When Na2CdSnCl6 (space group No. 146) is calculated with r2SCAN+rVV10, the first-neighbor distance r(Cd–Cl) is 2.60 Å, the first-neighbor distance r(Na–Cl) is 2.72 Å and the first-neighbor distance r(Sn–Cl) is 2.77 Å.
When KLaTiS4 (space group No. 11) is calculated with r2SCAN+rVV10, the first-neighbor distance r(Ti–S) is 2.24 Å, the first-neighbor distance r(La–S) is 2.90 Å and the first-neighbor distance r(K–S) is 3.19 Å.
We ran r2SCAN+rVV10 on Mn2TaSe6 (space group C2/m) and found that its first-neighbor distance r(Mn–Se) is 2.47 Å and its first-neighbor distance r(Ta–Se) is 2.56 Å.
We ran r2SCAN+rVV10 on Y4SiSbSe2 (space group No. 10) and found that its first-neighbor distance r(Y–Si) is 2.86 Å, its first-neighbor distance r(Y–Se) is 2.92 Å and its first-neighbor distance r(Y–Sb) is 2.98 Å.
When BaNiSc2S4 (space group No. 63) is calculated with r2SCAN meta-GGA, the first-neighbor distance r(Ni–S) is 2.24 Å, the first-neighbor distance r(Sc–S) is 2.52 Å and the first-neighbor distance r(Ba–S) is 3.00 Å.
We ran r2SCAN+rVV10 on CaAcAgTe3 (space group P21/m) and found that its first-neighbor distance r(Ag–Te) is 2.86 Å, its first-neighbor distance r(Ca–Te) is 3.13 Å and its first-neighbor distance r(Ac–Te) is 3.32 Å.
When Cs3Sr2PaO6 (space group No. 12) is calculated with r2SCAN meta-GGA, the first-neighbor distance r(Pa–O) is 2.21 Å, the first-neighbor distance r(Sr–O) is 2.57 Å and the first-neighbor distance r(Cs–O) is 3.03 Å.
When BaCaS2 (space group R-3m) is calculated with r2SCAN+rVV10, the first-neighbor distance r(Ca–S) is 2.91 Å and the first-neighbor distance r(Ba–S) is 3.13 Å.
When BaCuAl3 (space group No. 107) is calculated with r2SCAN meta-GGA, the first-neighbor distance r(Cu–Al) is 2.57 Å, the shortest Al–Al distance is 2.74 Å and the first-neighbor distance r(Ba–Al) is 3.36 Å.
We ran r2SCAN meta-GGA on MnFe (space group No. 74) and found that its shortest Mn–Mn distance is 2.49 Å and its shortest Fe–Fe distance is 2.51 Å.
We ran r2SCAN+rVV10 on Li2CuAt3 (space group Cc) and found that its first-neighbor distance r(Cu–At) is 2.70 Å and its first-neighbor distance r(Li–At) is 2.82 Å.
When Y3CoNi (space group No. 12) is calculated with r2SCAN meta-GGA, the first-neighbor distance r(Co–Ni) is 2.58 Å, the shortest Ni–Ni distance is 2.58 Å, the first-neighbor distance r(Y–Co) is 2.80 Å and the first-neighbor distance r(Y–Ni) is 2.80 Å.
We ran r2SCAN+U on AgCuMnF6 (space group P42nm) and found that its first-neighbor distance r(Mn–F) is 1.86 Å, its first-neighbor distance r(Cu–F) is 1.90 Å and its first-neighbor distance r(Ag–F) is 2.22 Å.
We ran r2SCAN meta-GGA on Ca3MgIr3 (space group No. 63) and found that its shortest Ir–Ir distance is 2.50 Å, its first-neighbor distance r(Mg–Ir) is 2.62 Å and its first-neighbor distance r(Ca–Ir) is 3.00 Å.
When K3Na2AuP2 (space group No. 194) is calculated with r2SCAN+rVV10, the first-neighbor distance r(Au–P) is 2.37 Å, the first-neighbor distance r(K–Au) is 3.04 Å, the first-neighbor distance r(Na–P) is 3.07 Å and the first-neighbor distance r(K–P) is 3.26 Å.
We ran r2SCAN meta-GGA on Ta6WAl (space group No. 200) and found that its shortest Ta–Ta distance is 2.56 Å, its first-neighbor distance r(Ta–W) is 2.90 Å and its first-neighbor distance r(Ta–Al) is 2.91 Å.